Calculated properties

[optB88-vdW//rev-vdW-DF2] surface reaction CH₃NH₂* → CH₂NH₂* + H* on the Si-terminated MnP-type RhSi(011) surface (axes b < a < c) (remark: the same calculation in rev-vdW-DF2 missed its lab check): activation barrier from the adsorbed reactant = 1.59 eV, energy of the transition state relative to the gas-phase reactant = 0.14 eV
[rev-vdW-DF2] the reaction MoCp(NO)* → Mo(NO)* + (Cp)* on Mo(321) (remark: this method missed its lab check; DFT didn't follow the whole path): activation barrier from the adsorbed reactant = 0.93 eV